Pt2SSe3 (space group Cm), at 2 GPa by r2SCAN+D3(BJ) → distance from Pt to its farthest first-shell neighbor 2.516 Å, relative change in volume ΔV/V0 -5.812 %
Nb2PtAl3 (space group Cmmm), (001) plane strained biaxially by +2% by r²SCAN → distance from Pt to its farthest first-shell neighbor 2.952 Å, out-of-plane strain ε⊥ for the (001) orientation -2.462 %
Pt4Si3Ge (space group Pm), -1% uniaxial strain along [001] by r²SCAN → distance from Pt to its farthest first-shell neighbor 3.010 Å, mean ε_trans 0.342 %
Nb4Mo3Pt (space group Pmmm), (001) plane strained biaxially by +3% by r²SCAN → distance from Pt to its farthest first-shell neighbor 3.358 Å, out-of-plane strain ε⊥ for the (001) orientation -2.998 %